Calculated properties

At the BLYP level, Cu2ZnGeTe4 (No. 40) (remark: doubtful: it includes the strain energy of another functional's geometry) shows a relative energy vs. I-42m ordering of 0.072 meV atom⁻¹.
At the SevenNet-0+D3(BJ) (machine-learned potential) level, NaCuIn2Se4 (No. 5) shows a relative energy vs. I-42m ordering of 2.689 meV atom⁻¹.
According to PBEsol+D3(BJ)+U, Cu2GaAlS4 (No. 1) (remark: doubtful: it includes the strain energy of another functional's geometry) has a relative energy vs. I-42m ordering of 42.78 meV atom⁻¹.
According to WC, AgCuAl2Se4 (Amm2) (remark: doubtful: it includes the strain energy of another functional's geometry) has a relative energy vs. I-42m ordering of 9.053 meV atom⁻¹.
At the optB88-vdW level, Mg2CuScS4 (Pmm2) (remark: doubtful: it includes the strain energy of another functional's geometry) shows a relative energy vs. I-42m ordering of 48.47 meV atom⁻¹.
At the HSE06 level, MgTl2HfTe4 (No. 125) (remark: doubtful: it includes the strain energy of another functional's geometry) shows a relative energy vs. I-42m ordering of 4.184 meV atom⁻¹.